Computed values

- intermetallic Au$_2$Cu [I4/mmm, #139], (001) facet, 5.5 Å thick film: DFT (r2SCAN) density of states N(E) averaged over approximately E$_F$ ± 0.2 eV 0.271 states/eV per atom